Calculated properties

| Crystal | Symmetry | Method | Calculated least direct gap [eV] |
|---|---|---|---|
| Cs2V3O8 | P4bm | r2SCAN+U | 1.77 |